According to r²SCAN+rVV10, the (10-11) surface of AlSb (P63/mmc) has a work function Φ of 4.8 eV. In experiments on AlSb (zincblende, F-43m), the work function is 4.86 eV.